Calculated properties

* Mo2SnPb3 (Fmm2): GGA-PBEsol B_0 113 GPa
* TiSi2C3 (#186): PET-MAD-S 1.6+D3(BJ) (machine-learned potential) B_0 199 GPa
* CsAg2YCl6 (R-3): HSE06 B_0 14 GPa
* In3PtLa (#107): BEEF-vdW B_0 62 GPa